Calculated properties

| Formula | Space group | Case | Method | Electron effective mass m* [mₑ] |
|---|---|---|---|---|
| GeSi6C7 | R3m | on the lattice of SnSi6C7 | GFN1-xTB (tight binding) | 0.65 |